Simulation summary

SnNi2U2 [P4/mbm], (100) face, 6.7 Å film; BEEF-vdW (remark: doubtful: it includes the strain energy of another functional's geometry); surface energy 1.7 J/m2
Al4Pt2Ti [R-3m], (10-11) face, 10.9 Å film; PBEsol+SOC (remark: doubtful: it includes the strain energy of another functional's geometry); surface energy 1.9 J/m2
Mo6Ti [Fmmm], (001) face, 15.4 Å film; DFT (LDA) (remark: doubtful: it includes the strain energy of another functional's geometry); surface energy 3.4 J/m2
RuTaSi [P21/m], (010) face, 5.6 Å film; r2SCAN+SOC (remark: doubtful: it includes the strain energy of another functional's geometry); surface energy 2.9 J/m2
Y2CoAl [P4/mmm], (110) surface, 4.8 Å film; PBEsol+SOC (remark: doubtful: it includes the strain energy of another functional's geometry); surface energy 1.2 J/m2
MgSr5 [R32], (10-10) face, 8.1 Å film; vdW-DF-C09 (remark: doubtful: it includes the strain energy of another functional's geometry); surface energy 0.6 J/m2
PtLaGe2 [Cmcm], (001) face, 8.8 Å film; HISS (remark: doubtful: it includes the strain energy of another functional's geometry); surface energy 1.1 J/m2
K6O2Se [P-31m], (11-20) surface, 3.4 Å film; DFT-PBEsol; surface energy 0.2 J/m2
Al3InP2As2 [R3m], (11-20) face, 10.0 Å film; DFT (r2SCAN); surface energy 0.8 J/m2
ZrSc4 [I4/m], (110) face, 15.2 Å film; PET-OMAD-S (machine-learned potential); surface energy 1.3 J/m2
V8Ru [I4/mmm], (110) surface, 12.6 Å film; DFT (r2SCAN); surface energy 2.9 J/m2
Rh5Zn [P4/mmm], (101) surface, 10.5 Å film; DFT-PBEsol; surface energy 2.5 J/m2
Al6RhIr5 [Cmmm], (010) face, 6.3 Å film; r2SCAN+SOC; surface energy 2.1 J/m2
Ti4HfN4 [I4/m], (001) face, 8.4 Å film; rev-vdW-DF2 (remark: doubtful: it includes the strain energy of another functional's geometry); surface energy 1.8 J/m2
Ca4N2ClI [R-3m], (11-20) face, 3.7 Å film; PET-OMAD-S (machine-learned potential); surface energy 0.6 J/m2
PdIrNb2Si2 [Pmc21], (010) face, 14.6 Å film; r2SCAN+D3(BJ)-ATM; surface energy 3.1 J/m2